Computed values

When Ta3SmO9 (Pmc21) is calculated with DFT (r2SCAN), the E_f is -3.29 eV per atom.
We ran r2SCAN+rVV10 on a (11-20)-oriented surface of Ga4GeSiTe4 (P3m1) and found that its surface energy γ is 0.77 J/m^2.